Calculated properties

At the rev-vdW-DF2 with HSE06 band edges level, substitutional cerium on the indium site in ordered In0.125Al0.875N in Cm, no. 8 (ordered structure, atoms exchanged with the bulk elements) (remark: not checked against measurements) shows an energy of defect formation with the Fermi level at the gap centre of -0.94 eV and a thermodynamically stable charge state at EF = E_VBM + Eg/2 of 1 e.

At the rev-vdW-DF2 level, Mg_3/MgO(100) (clean surface) (lowest total energy among the structures sampled, no cluster-surface reaction) (remark: the same calculation in r2SCAN+rVV10 missed its lab check) shows a binding energy per atom relative to isolated adatoms (positive = bound) of 0.08 eV, an energy cost of splitting off one atom as an isolated adatom of 0.24 eV, an energy per metal atom referenced to the bulk phase of the metal of 0.93 eV and a per-atom atomization energy of the supported cluster, to free atoms and the bare surface of 0.44 eV.

According to LAK with a full core hole on r²SCAN geometries, an O atom (neighbours Zn at 1.93 Å (which has 4 O), Zn at 2.05 Å (4 O), Zn at 2.05 Å (4 O), Zn at 2.10 Å (5 O)) in amorphous In-Zn-O with In:Zn = 1:2 (defect-free cell from quench 3, reconstructed into a lower-energy geometry, 1 eV spectral smearing, energy scale anchored to the experimental peak of ZnO) (remark: not checked against measurements; a learned potential made the glass) has an oxygen K-edge photoabsorption cross section at peak 1 of 3 of 0.92 Mb, a X-ray absorption cross-section σ at the 2nd of 3 O K-edge peaks of 0.47 Mb and a σ_abs at the 3rd of 3 O K-edge peaks of 0.55 Mb.

According to r²SCAN, a Si dangling bond (backed by two Si and one O) with added H near the interface of SiO2 on Si0.75Ge0.25(001) strained to Si (z = 0.8 Å into Si0.75Ge0.25, with z = 0 at interface 2) (remark: one site in one model; a lower structure may be missing; the same calculation in HSE06 missed its lab check) has a passivation reaction energy relative to H2 molecules, with the Fermi level at Si0.75Ge0.25 midgap (negative if exothermic) of -1.03 eV.

At the r²SCAN on r²SCAN+rVV10 geometries level, the reaction La-O + H2S → La-SH + H-O of one molecule with one La-O bond in non-crystalline La2Si2O7 (attack on the La of one LaO9 unit, at a 2.64 Å bond selected for a low-lying TS and product, leaving O shared by 3 La at 95° and 138° to that bond) (remark: the same calculation in r2SCAN+rVV10 missed its lab check on reaction energies; a learned potential made the glass; other bonds change too; the search is unsure in glasses with a metal; the attacked bond doesn't fully break) shows an energy change on reaction, starting from the free gas and the gas-free glass (negative when favoured) of -0.77 eV.

At the r²SCAN level, substitutional sulfur on the oxygen site in alpha-quartz silicon dioxide in P3221, no. 154 shows a no. of unpaired e⁻ (charge +2) of 0.0.

According to HSE06, substitutional germanium on the zirconium site paired with substitutional yttrium on the zirconium site in monoclinic zirconium dioxide (charge 0, spin 1/2, about C1 symmetry, nucleus: O with 1 Ge at 1.87 Å, 1 Zr at 2.19 Å and 1 Y at 2.59 Å, 2.2 Å from the atom with the most spin) (remark: a lower, rearranged state exists) has a p-orbital spin population in the atom's PAW sphere of 0.377 electrons.

According to PBEsol, Zr single adatom on wurtzite-structure ZnO (10-10), no adsorbates (remark: the same calculation in r2SCAN+rVV10 missed its lab check on barriers; the adatom is metastable, as it's lower once it enters or rearranges the surface; it may sink or react before it hops; assumes that the spin changes freely along the path) has a lowest hopping diffusion barrier of 1.589 eV.

According to HSE06 on r²SCAN geometries, a Ga atom (bonded to 4 O; to 5 O without the defect; 2.41 Å from the defect) at an O vacancy (charge +2; the missing O was bonded to 2 In and 2 Ga; nearest metals Ga at 2.3 Å, In at 2.3 Å, Ga at 2.4 Å, In at 2.6 Å and Ga at 3.4 Å) in amorphous In-Ga-O with In:Ga = 3:1 (remark: such values missed their lab check; a learned potential made the glass; includes a lasting rearrangement of the glass) has a ⁷¹Ga quadrupole coupling C_Q (eQV_zz/h) of 17.8 MHz.

At the rev-vdW-DF2 level, the band of the antisymmetric C-H stretch of CH2 bonded to N and Ru (one mode per cell) at the reacting site after the step NMe2* → MeN=CH2* + H* (earlier: NMe2 is adsorbed alone) on bare Ru(0001) surface (slab model with a cell area of 1.0 nm²) (remark: such values missed their lab check in r2SCAN+rVV10; the product may have lower forms) shows a harmonic frequency of 2918 1/cm.

According to HSE06, a missing silicon atom paired with a hydrogen interstitial defect in 4H-silicon carbide (Si(h) site, total magnetization 1 μ_B (q = 0) and 2 μ_B (q = -1)) (remark: may be a broken-symmetry spin state; the spin is unsure; such values missed their lab check) has a lattice relaxation energy in charge state 0, starting from the relaxed structure of charge state -1 of 0.27 eV, a Huang–Rhys factor for lattice relaxation after the charge-state change -1 → 0, evaluated in charge state 0 of 4.1, an effective vibrational energy ħΩ of the charge 0 state along the 0/-1 configuration coordinate of 54 meV, a lattice relaxation energy in charge state -1, starting from the relaxed structure of charge state 0 of 0.27 eV, a Huang–Rhys factor for lattice relaxation after the charge-state change 0 → -1, evaluated in charge state -1 of 4.1 and an effective vibrational energy ħΩ of the charge -1 state along the 0/-1 configuration coordinate of 54 meV.

At the r²SCAN+rVV10 level, a 6-atom Mg cluster on bare ZrN(100) (lowest heaped or upright form) (remark: the program warned about an electronic state) shows a shortest Mg-Mg distance in the cluster of 3.11 Å, a shortest distance to a surface N atom of 2.21 Å, a net spin magnetisation of the cluster by Hirshfeld partitioning of 0.4 Bohr magnetons and a cluster/support interaction energy with the isolated cluster kept at its adsorbed geometry (positive for attraction) of 7.45 eV.

At the r²SCAN level, Bi on As's site at the perfect screw dislocation in GaAs in F-43m (Burgers vector 1/2⟨110⟩, line along ⟨110⟩, core structure: glide set, reconstructed with a double period, one defect per 16.0 Å of line) shows a nearest-neighbour distance of Bi in the bulk, charge state 0 of 2.64 Å, a Löwdin atomic charge on Bi in the bulk (q = 0) of 0.20 e and a relaxation volume in the bulk, charge state 0 of 15.7 Å³.

According to r²SCAN, an O atom (bonded to 3 Ga; 3.05 Å from the defect) at interstitial H (charge -1; as a hydroxyl; nearest metals Ga at 2.4 Å, Ga at 2.4 Å, Ga at 2.5 Å, In at 2.6 Å and Ga at 3.1 Å) in amorphous In-Ga oxide (In:Ga = 1:2) (remark: not checked against measurements; a learned potential made the glass; metals trap two of the electrons, and in HSE06 such forms are almost never as stable as charge +1; includes a lasting rearrangement of the glass; without the cell's charged background, about 0.2 eV higher per unit of positive charge; with the core hole its sign may differ) has an initial-state O 1s binding energy relative to the average for oxygen in the defect-free film of 0.23 eV and a ΔEB(O 1s, initial state) with respect to the same site in the defect-free cell of 0.22 eV.

According to HISS, Sc on Ga's site next to interstitial N in wurtzite GaN in P63mc (net spin 2 μB at charge +1 and 1 μB at charge 0) (remark: such values missed their lab check) has a FWHM at 0 K of the luminescence from electron capture by a centre of charge +1 of 0.51 eV and a full width at half maximum of the emission band at 0 K for hole capture at charge 0 of 0.50 eV.

At the r²SCAN level, an H atom (neighbours Ga at 1.78 Å (which has 4 O), In at 1.85 Å (5 O); nearest O at 2.32 and 2.47 Å) at an O vacancy holding two H (charge 0; as two H on metals; the missing O was bonded to 2 In, 1 Ga and 1 Zn; nearest metals Zn at 1.7 Å, Ga at 2.0 Å, In at 2.8 Å, In at 2.8 Å and In at 3.2 Å) in amorphous oxide with a metal composition of In:Ga:Zn = 3:2:1 (remark: such values missed their lab check, which had only other elements; a learned potential made the glass; includes a lasting rearrangement of the glass) shows a C_Q(²H) of 0.070 MHz and an EFG asymmetry parameter η of 0.11.

According to HISS, substitutional tungsten on the aluminum site in aluminum nitride (spin state with total moment 4 μB for defect charge -1 and 5 μB for defect charge -2) (remark: such values missed their lab check) has a lattice relaxation energy in charge state -1, starting from the relaxed structure of charge state -2 of 1.12 eV, a Huang–Rhys factor for lattice relaxation after the charge-state change -2 → -1, evaluated in charge state -1 of 48, an effective vibrational energy ħΩ of the charge -1 state along the -1/-2 configuration coordinate of 20 meV, a lattice relaxation energy in charge state -2, starting from the relaxed structure of charge state -1 of 0.95 eV, a Huang–Rhys factor for lattice relaxation after the charge-state change -1 → -2, evaluated in charge state -2 of 39 and an effective vibrational energy ħΩ of the charge -2 state along the -1/-2 configuration coordinate of 20 meV.

At the BEEF-vdW on rev-vdW-DF2 geometries level, an ordered monolayer of the phosphonic acid C7H9O3P (R-PO(OH)2 → RPO3H* + H*, R = benzyl, H* on a surface anion) on bare (001)-oriented monoclinic WO3 surface (surface density 1.84 molecules per nm², 1 in each cell) (remark: this kind of calculation missed its lab check; such changes were mostly too negative; protons moved, so the layer isn't quite the equation's product) shows a ΔΦ (vacuum level shift, no band bending) of -1.33 eV.

According to r²SCAN, substitutional nitrogen on the oxygen site paired with substitutional silicon on the aluminum site in rhombohedral perovskite LAO (charge-state-specific ground-state geometry) (remark: rough, as the host's stress is far from linear; not checked against measurements) has a P_min (q = 0), lowest principal value of the elastic dipole tensor Pij (P > 0 for expansion) of -5.3 eV, a second-largest principal component of the elastic dipole tensor for charge state 0 (positive if the defect expands the lattice) of -4.3 eV and a highest principal component of the elastic dipole tensor, P_max (charge state 0, positive for expansion of the host) of -1.0 eV.

According to PBEsol on r²SCAN geometries, K on Ta's site in TaN in P-6m2 (remark: not checked against measurements; a structure wasn't relaxed in its final electronic state) has a dissolution energy of K with elemental bulk K and Ta as reference states of 7.00 eV.

According to r²SCAN+rVV10//rev-vdW-DF2, Co(CH2CHCH2)(CO)3(ads) → Co(CH2CHCH2)(CO)2(ads) + CO(ads) on CoSi2(111) (Si termination, Co precoverage 6.1 nm⁻²) (periodic surface cell of 1.49 square nanometres) (remark: the same calculation in rev-vdW-DF2 missed its lab check on clean surfaces' barriers; the barrier may be far too high, as the path may not begin at the reactant's lowest pose; may include the slab's own magnetism) has a transition-state energy relative to the gas-phase reactant of -2.20 eV.

At the LDA on r²SCAN+rVV10 geometries level, a free-standing (-111) film of 6 cation layers cut from monoclinic (P21/c) Hf0.5Zr0.5O2 (Hf and Zr in alternate planes, 2×1 cell, bare, doped with 1 Si for Hf per 88 Å² cell, dopants in the middle layers) (remark: not checked against measurements) shows an energy to dissolve Si, consuming low cristobalite and producing monoclinic HfO2 of 2.060 eV per Si and a magnitude of the doping-induced change in the vacuum-level step of 0.16 eV.

At the r²SCAN+rVV10 level, the reaction P-O + H2S → P-SH + H-O of one molecule with one P-O bond in BPSG with an atomic ratio B:P:Si = 3:2:14 (modeled as Si28B6P4O75) (reacting bond P–O, d = 1.58 Å, one site picked for a low TS, attacked P: 4 O neighbours, leaving O: 1 P, 1 Si neighbours at 131° to the bond, initial state with the molecule next to it) (remark: the glass is a bond-switching model) shows a r(P_attacked–O_leaving) of 1.58 Å, a distance between the attacked P and the S of the molecule of 5.80 Å, a S–H distance (S from the molecule, H the transferred atom) of 1.34 Å and a distance of the transferred hydrogen atom from the leaving oxygen atom of 5.72 Å.

According to HSE06-D3(BJ)//r²SCAN+rVV10, the reaction B-N-H* + AlCl3 → B-N-AlCl2* + HCl (next cycle's ligand exchange; following N-H* + BCl3 → N-BCl2* + HCl and then N-BCl2* + NH3 → N-BCl(NH2)* + HCl and then N-BCl(NH2)* + NH3 → N-B(NH2)2* + HCl; the grafted B is bonded to one NH of the surface) on β-Si3N4(0001) with respective NH2 and NH surface densities of 6.0 and 6.0 nm⁻² (computational cell spanning 1.50 nm^2) has a calculated electronic gap of the thin slab model with its surface states prior to the reaction step of 4.17 eV, an E_HOMO − E_vac of the slab before the reaction step of -4.92 eV, a lowest unoccupied energy level of the starting slab with respect to vacuum of -0.75 eV, a calculated thin-slab band gap including surface states at the transition state of 4.78 eV, a calculated gap between the highest occupied and lowest unoccupied levels of the reacted thin slab (surface states included, any gaseous product removed) of 4.87 eV and a slab HOMO energy vs. vacuum after reaction (any gas-phase product removed) of -6.24 eV.

At the RPBE on rescaled r²SCAN geometries level, a free-standing 0.44 nm thick (10-10) film of Ta2N in P-3m1 (5 atomic layers, both faces Ta-terminated and cut 0.89 Å above the next Ta layer) (remark: this method missed its lab check on elements' work functions) shows a Φ of 4.36 eV.

According to r²SCAN+rVV10//rev-vdW-DF2, the reaction Si2H6* → SiH3SiH2* + H* on Ir(111) precovered with 2.5 Me-amd per nm² (1.61 nm² cell, Me-amd: N,N'-dimethylacetamidinate) (remark: not checked against measurements; it may split as it lands; a bond is so stretched that an adsorbate may be little more than its pieces) has a ΔE_rxn (species adsorbed separately) of -2.52 eV.

At the r²SCAN+rVV10 level, HfO2:Ce (Pca2₁, Ce on 12.5% of cation sites) ((001) thin film, in-plane biaxial strain 0%, one Hf28Ce4O64 quasirandom supercell, homogeneous ferroelectric switching with the path passing through the tetragonal polymorph) (remark: not checked against measurements) shows a ferroelectric switching barrier of 62.7 meV per formula unit, a reaction energy of polarization switching, E_final − E_initial, without dopant rearrangement of 3.6 meV per formula unit and a spontaneous polarisation along c, taken as half the switched charge of 48.8 μC/cm2.

At the RPBE//rev-vdW-DF2 level, the reaction TiI2* + H* → TiI* + HI* on Si/Ti-terminated Ti5Si3(0001) (remark: this method puts whole depositions too far uphill; the program warned about an electronic state) shows a ΔE_rxn (species adsorbed separately) of 2.87 eV.

At the r²SCAN+rVV10 level, a free-standing (111) film of 6 cation layers cut from polar orthorhombic (Pca21) HfO2 (polar axis c, 1×2 cell, with 2 × (OH⁻ added on the positive face and H⁺ added on the negative face), doped with 1 Si for Hf per 90 Å² cell, dopants in the middle layers) (remark: not checked against measurements; sensitive to the arrangement of H; its sign can depend on which middle layer the dopants took) shows a doping-induced change in the vacuum level difference (positive polar surface minus negative polar surface) of -0.11 eV.

At the level of a mean-field microkinetic model on rev-vdW-DF2 (worse than guessing on published processes), MoSi2 thermal ALD using MoBr4 as the first precursor and SiH3N(CH3)2 as the second, on the Mo/Si-terminated tetragonal MoSi2(110) substrate (doses: 10 Pa for 2 s then 100 Pa for 10 s, with 5 s purges) (remark: this model missed its lab check; growth from the precursor alone may be false; saturation is unsure, as dense layers rebuild the surface) shows a minimum temperature of the ALD window, scanned from 50 to 400 °C of 225 °C and a maximum ALD window temperature in a 50–400 °C scan of 300 °C.

At the r²SCAN level, one nitrogen atom introduced into the amorphous Ir45Ta55 structure (one cell, most favorable site, Ta–2.08/2.12/2.18/2.23/2.31/2.48 Å, ZPE neglected) (remark: not checked against measurements; a learned potential made the glass) shows a solution energy E_sol at the lowest-energy site (per atom, referenced to N2 gas) of -2.72 eV.

According to ωB97M-V//ωB97X-D3(BJ), the gas-phase dissociation Sc(allyl)3⁻ → Sc(allyl)2⁻ + allyl (remark: not checked against measurements; a ground state's spin is unsure) has a D(0 K) of 2.97 eV.